Calculations on the added Hf atom (originally bonded to 6 F) carrying 4 I (the surface has 4 F fewer) on HfF4(100) surface with one added formula unit of HfF4 (simulation cell with a 1.52 nm² cross-section parallel to the surface) with r²SCAN+rVV10 yield a Bader charge of the Hf atom of 2.23 e, a total Bader charge of the ligands of -1.96 e, an outward displacement of the Hf atom of 1.23 Å, a length of the Hf atom's shortest bond to the surface of 2.16 Å and a number of the Hf atom's remaining bonds to the surface of 2.